DFT results

When Cs2Mo7O22 (C2/c) is calculated with r²SCAN, the cesium 5p occupation number per atom is 6.0, the centre of gravity of the occupied Cs 5p states with respect to the top of the valence band is -5.70 eV, the molybdenum 4d occupation number per atom is 3.4, the centre of gravity of the occupied Mo 4d states with respect to the top of the valence band is -3.90 eV, the oxygen 2p occupation number per atom is 4.7 and the centre of gravity of the occupied O 2p states with respect to the top of the valence band is -2.30 eV.

We ran r2SCAN+rVV10 on Sr9Bi3N2 (P-3m1, trigonal) and found that its bismuth 6s occupation number per atom is 1.9, its barycentre of the filled part of the Bi 6s band referenced to the Fermi energy is -11.49 eV, its bismuth 6p occupation number per atom is 4.8, its barycentre of the filled part of the Bi 6p band referenced to the Fermi energy is -3.03 eV, its nitrogen 2p occupation number per atom is 4.9 and its barycentre of the filled part of the N 2p band referenced to the Fermi energy is -2.98 eV.

We ran r²SCAN on KInCr2O8 (R-3, rhombohedral) and found that its potassium 3p occupation number per atom is 6.0, its centre of gravity of the occupied K 3p states with respect to the top of the valence band is -10.70 eV, its indium 5s occupation number per atom is 0.5, its centre of gravity of the occupied In 5s states with respect to the top of the valence band is -5.14 eV, its indium 5p occupation number per atom is 0.6 and its centre of gravity of the occupied In 5p states with respect to the top of the valence band is -3.61 eV.

When Ti3CrC2As2 (P3m1, trigonal) is calculated with r²SCAN, the arsenic 4s occupation number per atom is 1.6, the barycentre of the filled part of the As 4s band referenced to the Fermi energy is -11.41 eV, the arsenic 4p occupation number per atom is 3.7 and the barycentre of the filled part of the As 4p band referenced to the Fermi energy is -3.55 eV.

We ran r²SCAN on La2Rh3CuSn4 (P-4m2, tetragonal) and found that its lanthanum 5d occupation number per atom is 2.1, its barycentre of the filled part of the La 5d band referenced to the Fermi energy is -2.24 eV, its lanthanum 4f occupation number per atom is 0.2, its barycentre of the filled part of the La 4f band referenced to the Fermi energy is -1.60 eV, its rhodium 4d occupation number per atom is 8.5 and its barycentre of the filled part of the Rh 4d band referenced to the Fermi energy is -2.30 eV.

We ran r²SCAN on Eu2NiH6 (I4/mmm, tetragonal) and found that its europium 5d occupation number per atom is 1.6, its barycentre of the filled part of the Eu 5d band referenced to the Fermi energy is -4.22 eV, its europium 4f occupation number per atom is 6.8, its barycentre of the filled part of the Eu 4f band referenced to the Fermi energy is -0.28 eV, its nickel 3d occupation number per atom is 8.8 and its barycentre of the filled part of the Ni 3d band referenced to the Fermi energy is -2.42 eV.

When Sc3Ru3GeAs2 (P-62m, hexagonal) is calculated with r²SCAN, the scandium 3d occupation number per atom is 1.9, the barycentre of the filled part of the Sc 3d band referenced to the Fermi energy is -2.61 eV, the ruthenium 4d occupation number per atom is 7.5, the barycentre of the filled part of the Ru 4d band referenced to the Fermi energy is -2.39 eV, the germanium 4s occupation number per atom is 1.3 and the barycentre of the filled part of the Ge 4s band referenced to the Fermi energy is -9.97 eV.

When LaNi9In2 (P4/mbm, tetragonal) is calculated with r²SCAN, the lanthanum 5d occupation number per atom is 2.5, the barycentre of the filled part of the La 5d band referenced to the Fermi energy is -2.83 eV, the lanthanum 4f occupation number per atom is 0.2, the barycentre of the filled part of the La 4f band referenced to the Fermi energy is -1.77 eV, the nickel 3d occupation number per atom is 8.8 and the barycentre of the filled part of the Ni 3d band referenced to the Fermi energy is -2.03 eV.

We ran r2SCAN+U on CrIrO4 (I4_1md, tetragonal) and found that its chromium 3d occupation number per atom is 4.0, its barycentre of the filled part of the Cr 3d band referenced to the Fermi energy is -3.18 eV, its iridium 5d occupation number per atom is 6.5, its barycentre of the filled part of the Ir 5d band referenced to the Fermi energy is -4.07 eV, its oxygen 2p occupation number per atom is 4.9 and its barycentre of the filled part of the O 2p band referenced to the Fermi energy is -4.67 eV.

We ran r2SCAN+rVV10 on C16H12Br2CuN8 (P-1, triclinic) and found that its copper 3d occupation number per atom is 9.4, its centre of gravity of the occupied Cu 3d states with respect to the top of the valence band is -2.48 eV, its carbon 2p occupation number per atom is 2.8, its centre of gravity of the occupied C 2p states with respect to the top of the valence band is -5.50 eV, its nitrogen 2p occupation number per atom is 3.2 and its centre of gravity of the occupied N 2p states with respect to the top of the valence band is -5.08 eV.

When Ba3PN (P63/mmc) is calculated with r2SCAN+rVV10, the barium 5p occupation number per atom is 5.9, the centre of gravity of the occupied Ba 5p states with respect to the top of the valence band is -13.15 eV, the phosphorus 3p occupation number per atom is 4.8, the centre of gravity of the occupied P 3p states with respect to the top of the valence band is -1.01 eV, the nitrogen 2p occupation number per atom is 4.7 and the centre of gravity of the occupied N 2p states with respect to the top of the valence band is -1.30 eV.

When La5Mg4Ga4 (I4/m) is calculated with r²SCAN, the gallium 4p occupation number per atom is 2.7 and the barycentre of the filled part of the Ga 4p band referenced to the Fermi energy is -1.47 eV.

We ran r²SCAN on Tl2Pd3(P2O7)2 (Imma, orthorhombic) and found that its phosphorus 3p occupation number per atom is 1.1, its centre of gravity of the occupied P 3p states with respect to the top of the valence band is -6.51 eV, its oxygen 2p occupation number per atom is 5.0 and its centre of gravity of the occupied O 2p states with respect to the top of the valence band is -4.26 eV.

When Mo4FeB3 (I4/mcm, tetragonal) is calculated with r²SCAN, the molybdenum 4d occupation number per atom is 5.1, the barycentre of the filled part of the Mo 4d band referenced to the Fermi energy is -3.42 eV, the iron 3d occupation number per atom is 6.6, the barycentre of the filled part of the Fe 3d band referenced to the Fermi energy is -3.20 eV, the boron 2p occupation number per atom is 2.5 and the barycentre of the filled part of the B 2p band referenced to the Fermi energy is -4.45 eV.

When La2RhPt3Al4 (P-4m2, tetragonal) is calculated with r²SCAN, the platinum 5d occupation number per atom is 9.0, the barycentre of the filled part of the Pt 5d band referenced to the Fermi energy is -3.92 eV, the aluminum 3p occupation number per atom is 2.1 and the barycentre of the filled part of the Al 3p band referenced to the Fermi energy is -3.22 eV.

When C17H8AgF3N2O3S (P-1, triclinic) is calculated with r2SCAN+rVV10, the silver 4d occupation number per atom is 9.8, the centre of gravity of the occupied Ag 4d states with respect to the top of the valence band is -1.62 eV, the carbon 2p occupation number per atom is 2.7, the centre of gravity of the occupied C 2p states with respect to the top of the valence band is -5.08 eV, the oxygen 2p occupation number per atom is 4.9 and the centre of gravity of the occupied O 2p states with respect to the top of the valence band is -3.48 eV.

When La6AgN3 (P2_1/m, monoclinic) is calculated with r2SCAN+rVV10, the silver 4d occupation number per atom is 9.7, the barycentre of the filled part of the Ag 4d band referenced to the Fermi energy is -5.31 eV, the lanthanum 5d occupation number per atom is 1.8, the barycentre of the filled part of the La 5d band referenced to the Fermi energy is -2.01 eV, the lanthanum 4f occupation number per atom is 0.2 and the barycentre of the filled part of the La 4f band referenced to the Fermi energy is -2.09 eV.

We ran r²SCAN on Y2PdAu3Ge4 (P-4m2, tetragonal) and found that its yttrium 4d occupation number per atom is 2.0, its barycentre of the filled part of the Y 4d band referenced to the Fermi energy is -2.68 eV, its palladium 4d occupation number per atom is 9.3, its barycentre of the filled part of the Pd 4d band referenced to the Fermi energy is -3.38 eV, its gold 5d occupation number per atom is 9.5 and its barycentre of the filled part of the Au 5d band referenced to the Fermi energy is -5.64 eV.

When C26H10F2N4S2 (P-1, triclinic) is calculated with r2SCAN+rVV10, the carbon 2p occupation number per atom is 2.6, the centre of gravity of the occupied C 2p states with respect to the top of the valence band is -5.36 eV, the hydrogen 1s occupation number per atom is 0.7, the centre of gravity of the occupied H 1s states with respect to the top of the valence band is -6.09 eV, the nitrogen 2p occupation number per atom is 3.5 and the centre of gravity of the occupied N 2p states with respect to the top of the valence band is -3.89 eV.

When Ba2LaMoO6 (C2/m) is calculated with r2SCAN+U, the molybdenum 4d occupation number per atom is 3.4, the centre of gravity of the occupied Mo 4d states with respect to the top of the valence band is -4.66 eV, the oxygen 2p occupation number per atom is 4.9 and the centre of gravity of the occupied O 2p states with respect to the top of the valence band is -3.17 eV.

We ran r²SCAN on Sr2AgGa3Al4 (P-4m2, tetragonal) and found that its silver 4d occupation number per atom is 9.7, its barycentre of the filled part of the Ag 4d band referenced to the Fermi energy is -5.49 eV, its gallium 4s occupation number per atom is 1.1, its barycentre of the filled part of the Ga 4s band referenced to the Fermi energy is -6.79 eV, its gallium 4p occupation number per atom is 2.6 and its barycentre of the filled part of the Ga 4p band referenced to the Fermi energy is -2.90 eV.

We ran r²SCAN on ScIn5 (Cmmm, orthorhombic) and found that its scandium 3d occupation number per atom is 2.0, its barycentre of the filled part of the Sc 3d band referenced to the Fermi energy is -1.67 eV, its indium 5s occupation number per atom is 1.2, its barycentre of the filled part of the In 5s band referenced to the Fermi energy is -5.19 eV, its indium 5p occupation number per atom is 1.9 and its barycentre of the filled part of the In 5p band referenced to the Fermi energy is -3.47 eV.

When SrU2S5 (P21/c) is calculated with r²SCAN, the uranium 6d occupation number per atom is 2.3, the uranium 5f occupation number per atom is 2.9, the centre of gravity of the occupied U 5f states with respect to the top of the valence band is -0.98 eV, the sulfur 3p occupation number per atom is 4.6 and the centre of gravity of the occupied S 3p states with respect to the top of the valence band is -3.00 eV.

We ran r²SCAN on La4Co3Ga16 (P4/mmm) and found that its lanthanum 5d occupation number per atom is 2.6, its barycentre of the filled part of the La 5d band referenced to the Fermi energy is -2.65 eV, its lanthanum 4f occupation number per atom is 0.2, its barycentre of the filled part of the La 4f band referenced to the Fermi energy is -1.54 eV, its cobalt 3d occupation number per atom is 8.0 and its barycentre of the filled part of the Co 3d band referenced to the Fermi energy is -1.49 eV.